Calculated properties

| compound | space group | system | functional | phonon frequency below which 50% of the heat is carried [cm^-1] | phonon frequency below which 90% of the heat is carried [cm^-1] |
|---|---|---|---|---|---|
| Mg2ScNbO6 | R3, #146 | at a temperature of 300 K | DFT-r2SCAN | 83 | 196 |
| lanthanum fluorosulfide | P6_3/mmc, #194 | at a temperature of 600 K | DFT-r2SCAN | 82 | 172 |